r²SCAN+rVV10 predicts that PbGeF4 (P4/nmm, tetragonal) has a V/N of 14 A^3/atom.
r²SCAN+rVV10 gives BTeO3F (R3, rhombohedral) a V/N of 13 A^3/atom.
r2SCAN meta-GGA predicts that K2Na(BF4)F2 (I-4m2) has a V/N of 15 A^3/atom.
r2SCAN meta-GGA predicts that NaCu3S8 (R-3) has a V/N of 17 A^3/atom.